First-principles data

RPBE//r2SCAN+rVV10 gives the reaction Pb(CH3)* + F* → Pb vacancy + PbF(CH3)(g) at a top Pb atom (originally bonded to 7 F) on β-PbF2(111) slab (1.35 nm² cell) (remark: not checked against measurements; the vacancy's form may be peculiar to r2SCAN+rVV10) a desorption energy of the etch product of 0.47 eV. HSE06-D3(BJ)//r2SCAN+rVV10 predicts that the reaction ZrBr3* + F* → Zr vacancy + ZrFBr3(g) at a top Zr atom (originally bonded to 6 F) on β-ZrF4(-111) slab (1.80 nm² cell) (remark: not checked against measurements; a state may be metastable) has a desorption energy of the etch product of 1.90 eV. rev-vdW-DF2//r2SCAN+rVV10 gives the reaction Al(Me2amd)3* + 3 H* (on O) → Al vacancy holding 3 H + Al(Me2amd)3(g) (Me2amd = N,N'-dimethylacetamidinate) at a top Al atom (originally bonded to 3 O) on clean surface of amorphous Al2O3 (1.11 nm² cell) (remark: not checked against measurements; a state may be metastable; crowded by its periodic images; one patch of a glass that a learned potential made) a desorption energy of the etch product of 2.69 eV. rev-vdW-DF2//r2SCAN+rVV10 predicts that the reaction GaCl3(TMEDA)* + 3 H* (on O) → Ga vacancy holding 3 H + GaCl3(TMEDA)(g) (TMEDA = tetramethylethylenediamine) at a top Ga atom (originally bonded to 3 O) on clean β-Ga2O3(010) surface (1.37 nm² cell) (remark: not checked against measurements; a state may be metastable; the surface is metastable, as it has a lower form) has a desorption energy of the etch product of 2.49 eV. ωB97M-V//r2SCAN+rVV10 gives the reaction HfCl3* + F* → Hf vacancy + HfFCl3(g) at a top Hf atom (originally bonded to 6 F) on (100) HfF4 surface (1.52 nm² cell) (remark: not checked against measurements; a state may be metastable) a desorption energy of the etch product of 3.12 eV. rev-vdW-DF2//r2SCAN+rVV10 predicts that the reaction Hf(CH3COO)* + 3 F* → Hf vacancy + HfF3(CH3COO)(g) at a top Hf atom (originally bonded to 6 F) on HfF4(100) (1.52 nm² cell) (remark: not checked against measurements) has a desorption energy of the etch product of 3.44 eV. RPBE//r2SCAN+rVV10 predicts that the reaction Al(C2H5)2* + F* → Al vacancy + AlF(C2H5)2(g) at a top Al atom (originally bonded to 4 F and 2 O) on amorphous AlOF (in a rebuilt form of the surface, 1.39 nm² cell) (remark: not checked against measurements; a state may be metastable; one site of one small amorphous model) has a desorption energy of the etch product of 1.06 eV. RPBE//r2SCAN+rVV10 gives the reaction Ca(CH3)* + F* → Ca vacancy + CaF(CH3)(g) at a top Ca atom (originally bonded to 7 F) on CaF2(111) (1.52 nm² cell) (remark: not checked against measurements) a desorption energy of the etch product of 4.18 eV. r2SCAN+rVV10 predicts that the reaction Sc(CH3)* + 2 F* → Sc vacancy + ScF2(CH3)(g) at a top Sc atom (originally bonded to 6 F) on hexacoordinate site on the (100) face of ScF3 (1.62 nm² cell) (remark: not checked against measurements; includes a rearrangement of the surface; the vacancy's form may be peculiar to r2SCAN+rVV10) has a desorption energy of the etch product of 4.53 eV. HSE06-D3(BJ)//r2SCAN+rVV10 predicts that the reaction La* + 3 Cl* → La vacancy + LaCl3(g) at a top La atom (originally bonded to 8 Cl) on (10-10) LaCl3 surface (1.96 nm² cell) (remark: not checked against measurements) has a desorption energy of the etch product of 5.10 eV. r2SCAN+rVV10 predicts that the reaction Sn(NMe2)2* + 2 F* → Sn vacancy + SnF2(NMe2)2(g) at a top Sn atom (originally bonded to 6 F) on (001) SnF4 surface (1.65 nm² cell) (remark: not checked against measurements; a state may be metastable) has a desorption energy of the etch product of 4.93 eV. r2SCAN+rVV10 predicts that the reaction Zn* + 2 F* → Zn vacancy + ZnF2(g) at a top Zn atom (originally bonded to 4 F and 1 O) on fluorinated wurtzite ZnO (10-10) surface with an F coverage of 11.9 nm⁻² (1.34 nm² cell) (remark: not checked against measurements; the surface is metastable, as it has a lower form) has a desorption energy of the etch product of 2.76 eV. HSE06-D3(BJ)//r2SCAN+rVV10 gives the reaction Ga(CH3)2* + F* → Ga vacancy + GaF(CH3)2(g) at a top Ga atom (originally bonded to 6 F) on hexacoordinate site on the (01-12) face of GaF3 (2.01 nm² cell) (remark: not checked against measurements; a state may be metastable) a desorption energy of the etch product of 3.15 eV. r2SCAN+rVV10 predicts that the reaction Mg(CH3COO)2* + 2 H* (on O) → Mg vacancy holding 2 H + Mg(CH3COO)2(g) at a top Mg atom (originally bonded to 5 O) on clean MgO(100) (1.41 nm² cell) (remark: not checked against measurements; a state may be metastable) has a desorption energy of the etch product of 3.14 eV. rev-vdW-DF2//r2SCAN+rVV10 predicts that the reaction Cu(CH3)* + Cl* → Cu vacancy + CuCl(CH3)(g) at a top Cu atom (originally bonded to 4 Cl) on (001) CuCl2 surface (1.67 nm² cell) (remark: not checked against measurements; a lower magnetic state may exist; a state may be metastable; an electron also moves, which the equation doesn't show; its electronic state is in doubt) has a desorption energy of the etch product of 3.01 eV. r2SCAN+rVV10 predicts that the reaction Al(hfac)* + 2 F* → Al vacancy + AlF2(hfac)(g) at a top Al atom (originally bonded to 5 F) on α-AlF3(11-20) (1.39 nm² cell) (remark: not checked against measurements) has a desorption energy of the etch product of 4.66 eV. RPBE//r2SCAN+rVV10 gives the reaction IrCl2(PMe3)* → IrCl2(PMe3)(g) at the added Ir atom (originally bonded to 3 Ir) on Ir(111) + adatom (1.59 nm² cell) (remark: not checked against measurements; a state may be metastable) a desorption energy of the etch product of 1.91 eV. RPBE//r2SCAN+rVV10 gives the reaction In(NMe2)2* + F* → In vacancy + InF(NMe2)2(g) at a top In atom (originally bonded to 6 F) on (01-12) InF3 surface (1.17 nm² cell) (remark: not checked against measurements) a desorption energy of the etch product of 2.07 eV. HSE06-D3(BJ)//r2SCAN+rVV10 predicts that the reaction InCl3(NH3)2* + 3 H* (on O) → In vacancy holding 3 H + InCl3(NH3)2(g) at a top In atom (originally bonded to 5 O) on (111)-oriented bixbyite In2O3 with a clean surface (1.78 nm² cell) (remark: not checked against measurements) has a desorption energy of the etch product of 3.35 eV. ωB97M-V//r2SCAN+rVV10 gives the reaction Sn(hfac)2* + 2 F* → Sn vacancy + SnF2(hfac)2(g) at a top Sn atom (originally bonded to 5 O and 1 F) on fluorinated rutile SnO2(110) surface with F coverage of 9.3 nm⁻² (1.29 nm² cell) (remark: not checked against measurements; a state may be metastable; crowded by its periodic images; sensitive to the slab's thickness) a desorption energy of the etch product of 3.17 eV. HSE06-D3(BJ)//r2SCAN+rVV10 predicts that the reaction Hf(C2H5)* + 3 F* → Hf vacancy + HfF3(C2H5)(g) at a top Hf atom (originally bonded to 5 F and 1 O) on a-HfO2 with an areal fluorine density of 6.7×10¹⁴ cm⁻² (1.19 nm² cell) (remark: not checked against measurements; one patch of a glass that a learned potential made; the surface is metastable, as it has a lower form) has a desorption energy of the etch product of 4.01 eV. RPBE//r2SCAN+rVV10 gives the reaction Mg(hfac)* + Cl* → Mg vacancy + MgCl(hfac)(g) at a top Mg atom (originally bonded to 5 Cl) on (10-14) MgCl2 surface (1.56 nm² cell) (remark: not checked against measurements) a desorption energy of the etch product of 0.89 eV. r2SCAN+rVV10 gives the reaction Zr(C2H5)2* + 2 F* → Zr vacancy + ZrF2(C2H5)2(g) at a top Zr atom (originally bonded to already come out onto the surface, 6.4 Å from its site, and has 6 F) on fluorinated monoclinic ZrO2(-111), with 18.0 F per nm² (in a rebuilt form of the surface, 1.33 nm² cell) (remark: not checked against measurements; the surface has many rebuilt forms, and lower ones may exist; the surface is metastable, as it has a lower form) a desorption energy of the etch product of 2.54 eV. HSE06-D3(BJ)//r2SCAN+rVV10 gives the reaction Ni(en)* + 2 Cl* → Ni vacancy + NiCl2(en)(g) (en = ethylenediamine) at a top Ni atom (originally bonded to 5 Cl) on (10-14) NiCl2 surface (1.44 nm² cell) (remark: not checked against measurements) a desorption energy of the etch product of 3.06 eV. r2SCAN+rVV10 predicts that the reaction La(SCH3)* + 2 F* → La vacancy + LaF2(SCH3)(g) at a top La atom (originally bonded to 9 F) on (0001) LaF3 surface (1.33 nm² cell) (remark: not checked against measurements) has a desorption energy of the etch product of 6.58 eV. r2SCAN+rVV10 predicts that the reaction CoCl2(PMe3)2* → CoCl2(PMe3)2(g) at the added Co atom (originally bonded to 3 Co) on Co(0001) + adatom (1.31 nm² cell) (remark: not checked against measurements; a ligand lies nearer to the terrace than to the adatom; a state may be metastable; another spin state is close in energy) has a desorption energy of the etch product of 3.62 eV. RPBE//r2SCAN+rVV10 predicts that the reaction MgCl* + F* → Mg vacancy + MgFCl(g) at a top Mg atom (originally bonded to 5 F) on (110) MgF2 surface (1.58 nm² cell) (remark: not checked against measurements; a state may be metastable) has a desorption energy of the etch product of 3.08 eV. rev-vdW-DF2//r2SCAN+rVV10 gives the reaction CuCl2(py)* → CuCl2(py)(g) (py = pyridine) at the added Cu atom (originally bonded to 3 Cu) on Cu(111) + adatom (1.37 nm² cell) (remark: not checked against measurements; a state may be metastable) a desorption energy of the etch product of 2.85 eV. ωB97M-V//r2SCAN+rVV10 predicts that the reaction Mn(py)2* + 2 Cl* → Mn vacancy + MnCl2(py)2(g) (py = pyridine) at a top Mn atom (originally bonded to 5 Cl) on (10-14) MnCl2 surface (1.58 nm² cell) (remark: not checked against measurements; a state may be metastable) has a desorption energy of the etch product of 2.45 eV. RPBE//r2SCAN+rVV10 gives the reaction Ru(hfac)2* → Ru(hfac)2(g) at the added Ru atom (originally bonded to 3 Ru) on Ru(0001) + adatom (1.57 nm² cell) (remark: not checked against measurements) a desorption energy of the etch product of 0.22 eV.